Calculated properties

Crystal & Space group & Case & Method & Remark & Result \\
\hline
AlNbO₄ & No. 216 & - & GGA-PBEsol & - & Hill shear modulus 20.55 GPa; VRH Young's modulus 57.52 GPa; second-order elastic constant C11 112.8 GPa; second-order elastic constant C12 86.44 GPa; second-order elastic constant C44 27.70 GPa \\
ZrIr2SSe5 & Cm & at 1.5 GPa & HSE06 hybrid DFT & doubtful: the average over energy may be far from the value at the Fermi level itself, and can even change the other way & N(E) within ~0.2 eV of E_F 0.387 states/eV per atom \\
YHfPtPd & No. 216 & - & vdW-DF2 & - & lowest q = 0 optical phonon frequency ν_opt (minus sign if imaginary) 49.95 cm⁻¹ \\
Lu3ScB8 & P6/mmm & +1% biaxial strain in the (11-20) plane & r2SCAN meta-GGA & - & volume per atom 11.0 Å^3/atom \\
SrMg₂N₂ & No. 164 & - & GGA-PBEsol & - & volume per atom 14.2 Å^3/atom \\
FrPtF₆ & No. 166 & - & HSE06 hybrid DFT & doubtful: the cell isn't fully relaxed & heat of formation -1.72 eV per atom \\
K₂H₂S & No. 15 & - & r2SCAN meta-GGA & - & lowest q = 0 optical phonon frequency ν_opt (minus sign if imaginary) 47.90 cm⁻¹ \\
ordered W₀.₇₅Mo₀.₂₅ & No. 65 & - & DFT-LDA & doubtful: it includes the strain energy of another functional's geometry & heat of formation 0.01 eV per atom \\